formula  symmetry  method  bulk modulus B$_0$ [GPa]
Cu6 Fe1 S8 Sn1  #216  DFT (r2SCAN)  83